Computed values

Calculations on one Cl2 molecule in silicon oxycarbide (amorphous, 9 at% C, 0 at% H, model formula Si₄₂C₁₀O₆₄) with rev-vdW-DF2 on r2SCAN+rVV10 geometries (remark: not checked against measurements; the glass is a bond-switching model; for the intact gas, which may also react with the glass) yield a dissolution energy at the most favourable site (referenced to the free gas, negative for binding, 5-cell median) of -0.63 eV.

With transition-state theory with Eckart tunneling on ωB97M-V//ωB97X-D3(BJ), we obtain for the gas-phase silylation Cu(acac)2 + Si2H6 → Cu(SiH3)(acac) + SiH3OC(CH3)(CHC(CH3)(O)) (acac: acetylacetonate) (remark: not checked against measurements) a log10 of the ratio of reaction rate to collision rate at 100 °C in the high-pressure limit of -22.0, a log10 of the ratio of reaction rate to collision rate at 200 °C in the high-pressure limit of -18.4, a log10 of the ratio of reaction rate to collision rate at 300 °C in the high-pressure limit of -16.0 and a log10 of the ratio of reaction rate to collision rate at 400 °C in the high-pressure limit of -14.4.